crystal & case & functional & remark & result \\
\hline
SiMe3(NMe2) adsorbed on amorphous Al2O3 with 7.2 OH per nm² & undissociated, 0.90 molecules/nm² & r2SCAN+rVV10 & not checked against measurements; one small patch, and a learned potential made the glass; the surface is metastable, as it has a lower form & adsorption energy (negative if bound) -1.18 eV \\
OsO4 adsorbed on α-cristobalite SiO2(101) with 4.9 single silanols per nm² & coverage 0.61 per nm², intact & r2SCAN+rVV10 & this method missed its lab check & adsorption energy (negative if bound) -0.47 eV \\
H$_{2}$S/fluorinated m-HfO$_{2}$($\bar{1}$11) (18.3 F nm⁻²) & undissociated, 0.76 molecules/nm² & HSE06-D3//r2SCAN+rVV10 & not checked against measurements; the surface is metastable, as it has a lower form; a bond of the surface opens & adsorption energy (negative if bound) -0.72 eV \\
PF$_{3}$(ads) on P-precovered Ru(0001) with an P areal density of 5.9 × 10^14 cm⁻² & supercell area of 1.02 nm² & optB88-vdW//rev-vdW-DF2 & the same calculation in rev-vdW-DF2 missed its lab check on clean surfaces; the surface itself rearranges; an adsorbed state may be short-lived & adsorption energy E$_{ads}$ (negative = bound) -1.41 eV; change in adsorption energy relative to the clean surface (positive = weaker binding) 0.39 eV \\